DFT results

C_O defect near the interface between amorphous Al2O3 and the amorphous InGaZn4O7 beneath it, distance from interface 1 into the amorphous InGaZn4O7: 1.9 Å by TASK (remark: one site in one model; a metastable level in HSE06; the glass itself may hold the carrier; includes a wider rearrangement of the stack; the same calculation in HSE06 missed its lab check) => ε(+2/+1) − E_VBM, a-InGaZn4O7 1.94 eV, ε(+1/0) − E_VBM, a-InGaZn4O7 1.26 eV, ε(0/-1) − E_VBM, a-InGaZn4O7 0.84 eV, ε(-1/-2) − E_VBM, a-InGaZn4O7 1.64 eV
interstitial F atom in the vicinity of the a-HfO2/a-InGaZn4O7 interface, depth of 4.6 Å in amorphous HfO2 from interface 1, 2 Hf neighbor(s) in charge state +1, 3 Hf neighbor(s) in charge state -1 by HISS (remark: one site in one model; a metastable level in HSE06; includes a wider rearrangement of the stack; the same calculation in HSE06 missed its lab check) => ε(0/-1) − E_VBM, a-InGaZn4O7 1.76 eV